First-principles data

Cu2O4Ta [P-1], (001) surface by r2SCAN+U+rVV10 => γ_surf 0.74 J/m^2
B6Ca [Pm-3m], spin-unpolarized by DFT-r2SCAN => shear elastic modulus 92.4 GPa, Young's modulus E 231 GPa; vs lab value: B6Ca (Pm-3m): Young's modulus = 451 GPa (298 K)
AlFeNi6 [Fm-3m], H_i by DFT-r2SCAN => binding energy (BE) of one additional H atom 0.06 eV, partial atomic volume of a single added H atom 2.0 Å³, H-induced change in net cell magnetic moment (one atom added) -0.47 μ_B, loss of net moment upon insertion of a single hydrogen atom 0.47 μ_B
Bh CoPt [P-6m2] by DFT-r2SCAN => maximum local magnetic moment 2.15 μ_B, J_s 1.03 T, Fermi-level spin polarization magnitude 64 %, energy change from FM to the most stable non-FM ordering 172.3 meV per magnetic atom; vs lab value: CoPt (CuAuI type, P4/mmm): ordered moment = 1.6 μB (for Co, ordered); CoPt (L1_0, P4/mmm): saturation magnetisation = 1.02 T
GdLu2Al5O12 [I41/acd] by r2SCAN+rVV10 (remark: the magnetic order is undecided) => maximum local magnetic moment 6.87 μ_B, J_s 0.38 T, energy change from FM to the most stable non-FM ordering 0.0 meV per magnetic atom
GeNb2MoS6 [P6322] by DFT-r2SCAN => B_0 74 GPa
BaCuLaO6Ti [P4/mmm] by r2SCANh => mean atomic volume 12.1 Å3/atom
Hf7O16W [P1], (010) surface by DFT-r2SCAN (remark: may be polar) => γ_surf 1.45 J/m^2
KNaCaO2 [P-3m1] by DFT-HSE06 => computed minimum direct band gap 0.26 eV
BBi3Ge5O18Po [P1] by r2SCANh => mean atomic volume 14.7 Å3/atom
ZrW2 [Fd-3m], (210) surface by DFT-r2SCAN => γ_surf 3.28 J/m^2
N2PoZr2 [C2/c] by DFT-r2SCAN => ρ 7.18 g cm⁻³, cohesive energy (E_coh) 6.16 eV per atom
AlLi2Ta [P4mm] by DFT-r2SCAN => net magnetic moment μ 0.00 Bohr magnetons per atom
O48Pb16PdTi11Zr4 [I4mm] by r2SCANh => computed bandgap energy 2.29 eV
F8MnNi [P-42_1m] by r2SCAN+rVV10 => net magnetic moment μ 0.00 Bohr magnetons per atom
Cd2Be3Se4S [P21], neutral Cd vacancy, Cd-rich by r2SCAN+rVV10 => formation energy 3.68 eV
Ba6CrMg2Mo2O18Ta [Immm] by r2SCAN+U => ρ 6.63 g cm⁻³, energy above the convex hull of competing phases 9 meV/atom
Ni5Zr [P6/mmm] by DFT-r2SCAN => net magnetic moment μ 0.26 Bohr magnetons per atom
CuSb3Zr2 [P-4m2], (001) surface by DFT-r2SCAN => E_vac − E_F 4.66 eV
CaLa5Si12ON21 [P1] by DFT-HSE06 => computed bandgap energy 4.45 eV
FeO4V [Cmcm] by DFT-HSE06 => enthalpy of formation -2.12 eV per atom; vs lab value: FeO4V (P-1): formation enthalpy = -277.72 kcal/mol (298 K)
F4InO2V [P2/c] by DFT-HSE06 => computed minimum direct band gap 3.27 eV, computed fundamental gap including spin–orbit effects 3.27 eV
BeO3Th [Pm-3m], (221) surface by DFT-r2SCAN => γ_surf 0.79 J/m^2
Lu3Zr13C14 [Pm-3m], interstitial H by DFT-r2SCAN => binding energy (BE) of one additional H atom 1.40 eV, partial atomic volume of a single added H atom -1.1 Å³, H-induced change in net cell magnetic moment (one atom added) 0.00 μ_B